DFT results

At the transition-state theory on ωB97M-V//r2SCAN+rVV10 level, the reaction N-H* + Ru(EtCp)(NC4H4) → N-Ru(NC4H4)* + EtCpH (Ru(EtCp)(NC4H4) = (ethylcyclopentadienyl)(pyrrolyl)ruthenium) on amorphous Si3N4 with surface densities of 4.3 NH2 and 4.3 NH per nm² (in-plane cell area 1.16 nm², pressure of the gas 10 Pa) (remark: r2SCAN+rVV10 missed its lab check on sticking probabilities; its edge-sharing tetrahedra may be unusually reactive; one patch of a glass that a learned potential made; the slab has a lower form) shows a log10 of the rate constant from the adsorbed state in s⁻¹ at 250 °C of -10.0.
According to transition-state theory on optB88-vdW//r2SCAN+rVV10, the reaction [C5H14NSi]* + Hf(NMe2)4 → NMe2* + [C5H14NSi]Hf(NMe2)3* (Hf(NMe2)4 = tetrakis(dimethylamido)hafnium) at a full inhibitor layer of (dimethylamino)trimethylsilane (bound by SiMe3(NMe2) → SiC5H14N* + ½ H2; 1.9 per nm²) on clean Ir(111) surface (in-plane cell area 1.59 nm², pressure of the gas 10 Pa) (remark: not checked against measurements; with estimated vibrations) has a log10 of the rate constant from the adsorbed state in s⁻¹ at 250 °C of -12.0.